First-principles data

Mn2Ni [Pnma], (010) surface by r2SCAN meta-GGA => E_surf 1.93 J m-2
Sr₃Cu₂Sc₂O₅S₂(001) slab [I4/mmm] by r2SCAN meta-GGA => E_surf 0.74 J m-2
quadruple perovskite SmCu3Mn4O12 [Im-3], (211) surface by r2SCAN meta-GGA => E_surf 1.58 J m-2
Sb3AsTe6 [Cm], (40-1) surface by r²SCAN+D4 => E_surf 0.26 J m-2
LiHgAsO₄(100) slab [Cmcm] by r2SCAN meta-GGA => E_surf 0.30 J m-2
Mg2RuZn3 [R-3m], (11-20) surface by r2SCAN meta-GGA => E_surf 1.42 J m-2
Nb₅Te₄(100) slab [I4/m] by r2SCAN meta-GGA (remark: perhaps lowered by a distortion) => E_surf 0.36 J m-2
CaAl2Si2-type BaMg₂As₂(101̄1) slab by r²SCAN+rVV10 => E_surf 0.60 J m-2
In2Ir2O7 [Fd-3m], (331) surface by r²SCAN+rVV10 => E_surf 1.92 J m-2
Hf₃FeSi₃(001) slab [C2/m] by r2SCAN meta-GGA => E_surf 1.93 J m-2
HfIr(001) slab [P2₁/m] by r2SCAN meta-GGA => E_surf 1.76 J m-2
Sc₂GeSe₄(110) slab [Fd3̄m] by r2SCAN meta-GGA => E_surf 0.48 J m-2